Simulation summary

PBEsol gives Mg$_{3}$Cu$_{2}$As$_{2}$Te in P4/mmm, no. 123 a unit-cell parameter a of 3.997 angstrom and a lattice constant c of 9.366 angstrom.
PBEsol predicts that the (11$\bar{2}$0) surface of Ga$_{3}$P$_{2}$As in P3m1, no. 156 (5.8 Å thick film) has an IP of 5.3 eV.
PBEsol predicts that Ni2In-type MnNiGe has a mean density of states in a window of roughly ±0.4 eV centred on E$_{F}$ of 0.654 states/eV per atom, a spin polarization around the Fermi energy of -19.69 % and a largest local magnetic moment (spin contribution) of 3.123 Bohr magnetons.
rev-vdW-DF2 predicts that a sheet of SnPS3 in R-3 (2 layers) has an IP of 5.9 eV.
HSE06 predicts that CdZn$_{2}$O$_{3}$ in Cm, no. 8 has a calculated widest band gap in the vicinity of the Fermi level of 1.808 eV and a calculated energy separation between the highest filled and lowest empty states of 1.808 eV.
PBEsol predicts that N substituting for C in NbWCSi in Pmm2 (25% N) has a mean density of states in a window of roughly ±0.4 eV centred on E$_{F}$ of 0.415 states/eV per atom.
HSE06@PBE gives rock-salt zinc(II) oxide in Fm$\bar{3}$m, no. 225 a calculated widest band gap in the vicinity of the Fermi level of 2.712 eV and a calculated energy separation between the highest filled and lowest empty states of 2.712 eV. As measured, ZnO (P63mc) has a band gap of 3.2 eV (bulk).
PBE+D3(BJ) predicts that a 2D form of HfZr$_{2}$Se$_{6}$ in C2/m, no. 12 (2L) has an electron affinity (EA) of 5.2 eV.